Simulation summary

* Cl1 Eu1 O3 Ti1 (C2/m, no. 12): r2SCAN shifted to the HSE06 gap static refractive index n(0) 2.01, high-frequency dielectric constant ε$_∞$ 4.06, RI at 589 nm 2.08, static electronic birefringence 0.076, Δn(589 nm) 0.114, reciprocal dispersive power 16
* Br6 Cs2 Cu1 Y1 (Fm$\bar{3}$m, no. 225): r2SCAN+rVV10 shifted to the HSE06 gap static refractive index n(0) 1.87, high-frequency dielectric constant ε$_∞$ 3.48, RI at 589 nm 1.91, reciprocal dispersive power 28, threshold energy for direct absorption of 1 per micrometer 4.34 eV, computed absorption onset relative to the band gap 0.20 eV
* rubidium auride (Pm$\bar{3}$m, no. 221): r2SCAN shifted to the HSE06 gap+SOC static refractive index n(0) 2.58, high-frequency dielectric constant ε$_∞$ 6.66, RI at 589 nm 3.27, threshold energy for direct absorption of 1 per micrometer 1.51 eV, computed absorption onset relative to the band gap 1.24 eV, threshold energy for direct absorption of 10 per micrometer 2.04 eV
* Co1 Mo1 O6 Sr2 (C2/m, no. 12): r2SCAN+U shifted to the HSE06 gap static refractive index n(0) 2.31, high-frequency dielectric constant ε$_∞$ 5.35, RI at 589 nm 2.48, static electronic birefringence 0.016, Δn(589 nm) 0.023, threshold energy for direct absorption of 1 per micrometer 2.81 eV